1. N_O defect near the interface between amorphous HfO₂ and the amorphous SiO₂ beneath it, 1.3 Å into the amorphous HfO2 from interface 1, at a site bonded to 3 Hf, Fermi level at the VBM of amorphous HfO2, against N2 molecules and O2 molecules: DFT-r2SCAN (remark: one site in one model; not checked against measurements) E_f (q = 0) 5.32 eV, E_f (q = -1) 6.54 eV
2. substitutional Rh at the Ti site 0.4 Å below the Si/Ti-terminated TiSi(210) surface, setting with a > c > b: RPBE on rescaled rev-vdW-DF2 geometries (remark: the same calculation in rev-vdW-DF2 missed its lab check on pure metals) energy to replace one titanium atom with rhodium using the elemental solids as reservoirs -0.14 eV, segregation energy relative to the equivalent site 5.1 Å below the surface (negative if this site is favored) -1.24 eV
3. bixbyite indium sesquioxide (space group Ia-3), Bi_{In}, charge +1, spin 1/2, on the In site with 6 O at a mean 2.19 Å, about C2 symmetry, nucleus: Bi with 6 O at 2.17 to 2.25 Å, part of the defect and with the most spin: DFT-HSE06 (remark: the isotropic part lacks core polarization) bismuth-209 hyperfine principal value, smallest by magnitude 26333 MHz, second-largest-magnitude principal hyperfine constant of ²⁰⁹Bi 26337 MHz, bismuth-209 hyperfine principal value, largest by magnitude 26366 MHz
4. a free-standing (101) film of 8 cation layers cut from polar orthorhombic (Pca21) HfO2, polar axis c, at -1.5% biaxial strain, bare: one-shot HSE06 on r2SCAN+rVV10 orbitals and geometries (remark: this method missed its lab check; it may have no barrier to the lower form; only metastable; the k-mesh can miss a band edge) IP (bulk VBM, P⁺ surface) 6.14 eV, bulk-based ionization potential (IP) of the negative polar face 9.01 eV
5. Fe monomer at an A step (square microfacet) on Hf(0001): transition-state theory on r2SCAN+rVV10 with PBEsol's prefactor (remark: this method missed its lab check on barriers; functionals disagree on its spin; the slab's magnetism may be an artefact; the prefactor is assumed, and may be tenfold off) per-path rate constant for interlayer hopping down the step at 25 °C 260 s⁻¹, per-path rate constant for interlayer hopping down the step at 100 °C 33000 s⁻¹, per-path rate constant for interlayer hopping down the step at 250 °C 8.2e+06 s⁻¹, per-path rate constant for interlayer hopping down the step at 400 °C 1.8e+08 s⁻¹
6. monoclinic gallia, (V_{Ga}–Ca_{Ga}) defect complex, Ga sites: CN = 4 to O, d_avg = 1.84 Å, and CN = 4 to O, d_avg = 1.84 Å, M = 4 μB (q = +2), 3 μB (q = +1), metastable at q = +1: HISS (remark: it has rearranged away from the named sites; one charge is never the lowest (negative U); the same atoms are lower as another defect; the spin is unsure; this method missed its lab check) (+2/+1) CTL above the VBM 1.42 eV, (+2/+1) CTL below the CBM 3.97 eV
7. Ag at the [1-10]-tilt Σ3 (111) symmetric grain boundary in bcc W, sitting substitutionally on W positions, solute excess counted as 2.87 solute atoms per nm²: PBEsol + Landauer transport (remark: the same calculation in r2SCAN missed its lab check on pure metals' clean boundaries; the functionals differ widely on the added resistance; may not be converged) solute-induced increase in specific grain boundary resistance 0.060 fΩ m², Sharvin-corrected specific resistance 1.47 fΩ m², mean reflection coefficient for electrons 57.8 %, Landauer–Büttiker conductance per unit area 0.3929 ×10¹⁵ S/m²
8. amorphous InGaZnO₄ surface carrying 6.9 × 10¹⁴ OH/cm², band of the umbrella of CH3 bonded to Al (2 modes per cell) at the reacting site before the step O-H* + O-AlMe2* → (O)2AlMe* + CH4 (earlier: AlMe3 monomer binds at O-H and loses Me as CH4), 1.2 nm² per periodic cell: rev-vdW-DF2 (remark: not checked against measurements; one small patch, and a learned potential made the glass) IR band intensity per simulation cell (electric field along the surface normal) 6.3 km/mol